With HSE06, we obtain for Ti3C (Cmcm) a formation energy of -0.42 eV/atom.
With HSE06, we obtain for BaCa4Cd (P4/mmm) a volume of 42.1 Å³/atom.
With Stillinger-Weber (force field), we obtain for monoclinic Zn₃Cd₃S₂Te₄ (Cm) a volume of 27.9 Å³/atom.
Calculations on Pt3In2Cu (P-3m1) with LDA yield a computed band gap of 0.00 eV.